DFT results

Co2GaGe2 in P-3m1 | G0W0@r²SCAN | lifetime of electrons at 2 eV by G0W0 8.6 fs | inelastic mean free path of electrons at 2 eV by G0W0 5.4 nm | inelastic mean free path of electrons at 5 eV by G0W0 2.6 nm | lifetime of holes at 2 eV by G0W0 3.1 fs | inelastic mean free path of holes at 2 eV by G0W0 0.5 nm
calcite LuBO3 in R-3c | G0W0 with spin-orbit coupling | computed band gap 7.86 eV
La5SbTe4 in I4/m, (310) surface | r²SCAN+rVV10 | work function 2.89 eV
SrIn2As2 in R-3m | DFT (r2SCAN) | shear modulus 32 GPa | Young's modulus 79 GPa
Y4Ir7Ge6 in Im-3m | r²SCAN+rVV10 | formation energy -0.96 eV per atom
Dy9Al5S21 in R3, wavelength: 270, thickness: 2000, diameter: 80, bias: 5, gap: HSE06, bands: semilocal | AMSET (on r²SCAN's bands) | mobility of electrons in the photodiode 8.0 cm²/(V s) | mobility of holes in the photodiode 14.1 cm²/(V s)
MgFe(CO3)2 in R-3 | r²SCAN+U | formation energy -1.96 eV per atom
Cu2Al2Te3Se in C2 | DFT (r2SCAN) | formation energy -0.49 eV per atom